{"compound": "the gas-phase dissociative ionization e⁻ + GaO(OH) → Ga(OH) + O⁺ + 2 e⁻", "method": "B2GP-PLYP-D3(BJ)//ωB97X-D3(BJ)", "remark": "not checked against measurements", "thermochemical threshold Eth(0 K) [eV]": 16.92}
{"compound": "gas-phase dissociative electron attachment e⁻ + MoO2Cl(OMe) → MoO2Cl + OCH3⁻", "method": "ωB97M-V//ωB97X-D3(BJ)", "remark": "not checked against measurements", "thermochemical threshold Eth(0 K) [eV]": 2.58}
{"compound": "dissociative electron capture by gaseous BiBr2 to give BiBr⁻ and atomic bromine", "method": "r2SCAN-D4//ωB97X-D3(BJ)", "remark": "not checked against measurements", "thermochemical threshold Eth(0 K) [eV]": 0.71}
{"compound": "gas-phase EI fragmentation pathway CoH2 + e⁻ → CoH + H⁺ + 2e⁻", "method": "CCSD(T)//ωB97X-D3(BJ)", "remark": "not checked against measurements; spin-contaminated", "thermochemical threshold Eth(0 K) [eV]": 16.13}
{"compound": "gas-phase dissociative electron attachment e⁻ + ZnCl(OEt) → ZnCl + OEt⁻", "method": "r2SCAN-D4//ωB97X-D3(BJ)", "remark": "not checked against measurements", "thermochemical threshold Eth(0 K) [eV]": 1.82}
{"compound": "dissociative electron ionisation of an isolated SnOF molecule into SnF⁺, atomic oxygen and 2 outgoing electrons", "method": "PBE0-D3(BJ)//ωB97X-D3(BJ)", "remark": "not checked against measurements", "thermochemical threshold Eth(0 K) [eV]": 10.69}
{"compound": "the gas-phase dissociative ionization e⁻ + SiHFCl → SiHF + Cl⁺ + 2 e⁻", "method": "B2GP-PLYP-D3(BJ)//ωB97X-D3(BJ)", "remark": "not checked against measurements", "thermochemical threshold Eth(0 K) [eV]": 16.29}
{"compound": "gas-phase dissociative ionization e⁻ + PtCp(OH) → Pt(OH) + Cp⁺ + 2 e⁻", "method": "B2GP-PLYP-D3(BJ)//ωB97X-D3(BJ)", "remark": "not checked against measurements", "thermochemical threshold Eth(0 K) [eV]": 11.92}
{"compound": "dissociative electron capture by gaseous SiF2Br2 to give SiF2Br⁻ and atomic bromine", "method": "CCSD(T)//ωB97X-D3(BJ)", "remark": "not checked against measurements", "thermochemical threshold Eth(0 K) [eV]": 1.33}
{"compound": "Br⁻ + MnBr⁺ ion-pair channel of gas-phase MnBr2 under electron impact", "method": "PBE0-D3(BJ)//ωB97X-D3(BJ)", "remark": "not checked against measurements", "thermochemical threshold Eth(0 K) [eV]": 8.39}
{"compound": "gas-phase dissociative ionization e⁻ + P(OMe)2 → P(OMe)⁺ + OCH3 + 2 e⁻", "method": "B2GP-PLYP-D3(BJ)//ωB97X-D3(BJ)", "remark": "not checked against measurements", "thermochemical threshold Eth(0 K) [eV]": 11.43}
{"compound": "the gas-phase dissociative ionization e⁻ + Si(vinyl)Cl3 → Si(vinyl)Cl2⁺ + Cl + 2 e⁻", "method": "r2SCAN-D4//ωB97X-D3(BJ)", "remark": "not checked against measurements", "thermochemical threshold Eth(0 K) [eV]": 11.81}
{"compound": "the gas-phase dissociative ionization e⁻ + Ir(CO)3 → Ir(CO)2⁺ + CO + 2 e⁻", "method": "CCSD(T)//ωB97X-D3(BJ)", "remark": "not checked against measurements; a ground state's spin is unsure", "thermochemical threshold Eth(0 K) [eV]": 9.76}
{"compound": "dissociative electron capture by gaseous GaF2I to give GaFI⁻ and atomic fluorine", "method": "r2SCAN-D4//ωB97X-D3(BJ)", "remark": "not checked against measurements", "thermochemical threshold Eth(0 K) [eV]": 2.07}
{"compound": "gas-phase dissociative electron attachment e⁻ + nBuNH2 → CH3CH2CH2CH2NH + H⁻", "system": "parent molecule: butylamine", "method": "B2GP-PLYP-D3(BJ)//ωB97X-D3(BJ)", "remark": "not checked against measurements", "thermochemical threshold Eth(0 K) [eV]": 3.61}
{"compound": "gas-phase ion-pair formation e⁻ + HNEt2 → CH3CHNHCH2CH3⁺ + H⁻ + e⁻", "system": "parent molecule: diethylamine", "method": "B2GP-PLYP-D3(BJ)//ωB97X-D3(BJ)", "remark": "not checked against measurements", "thermochemical threshold Eth(0 K) [eV]": 8.43}
{"compound": "gas-phase dissociative electron attachment e⁻ + SH(NEt2) → SH⁻ + NEt2", "method": "CCSD(T)//ωB97X-D3(BJ)", "remark": "not checked against measurements", "thermochemical threshold Eth(0 K) [eV]": 0.25}
{"compound": "gas-phase EI fragmentation pathway HfH3(SH) + e⁻ → HfH2(SH) + H⁺ + 2e⁻", "method": "B2GP-PLYP-D3(BJ)//ωB97X-D3(BJ)", "remark": "not checked against measurements", "thermochemical threshold Eth(0 K) [eV]": 16.86}
{"compound": "electron-impact cracking of Ni(CO)2(PH3) gas to Ni(CO)(PH3)⁺ + CO + 2e⁻", "method": "r2SCAN-D4//ωB97X-D3(BJ)", "remark": "not checked against measurements; the double hybrid and the other functionals disagree", "thermochemical threshold Eth(0 K) [eV]": 9.15}
{"compound": "gas-phase dissociative ionization e⁻ + Zr(MeCp)2Me(OMe) → Zr(MeCp)2Me + OCH3⁺ (rearranged) + 2 e⁻", "method": "B2GP-PLYP-D3(BJ)//ωB97X-D3(BJ)", "remark": "not checked against measurements", "thermochemical threshold Eth(0 K) [eV]": 11.64}
{"compound": "electron-impact dissociative attachment of PO2Cl gas forming PO2 and Cl⁻", "method": "PBE0-D3(BJ)//ωB97X-D3(BJ)", "remark": "not checked against measurements", "thermochemical threshold Eth(0 K) [eV]": -0.04}
{"compound": "the gas-phase dissociative ionization e⁻ + Ti(allyl)Cl3 → Ti(allyl)Cl2 + Cl⁺ + 2 e⁻", "method": "PBE0-D3(BJ)//ωB97X-D3(BJ)", "remark": "not checked against measurements", "thermochemical threshold Eth(0 K) [eV]": 16.41}
{"compound": "gas-phase dissociative ionization e⁻ + Te(SiMe3) → Te + SiMe3⁺ + 2 e⁻", "method": "B2GP-PLYP-D3(BJ)//ωB97X-D3(BJ)", "remark": "not checked against measurements", "thermochemical threshold Eth(0 K) [eV]": 9.08}
{"compound": "electron-impact cracking of Ni(CO)2(NH3) gas to Ni(CO)2⁺ + NH3 + 2e⁻", "method": "B2GP-PLYP-D3(BJ)//ωB97X-D3(BJ)", "remark": "not checked against measurements; the double hybrid and the other functionals disagree", "thermochemical threshold Eth(0 K) [eV]": 10.21}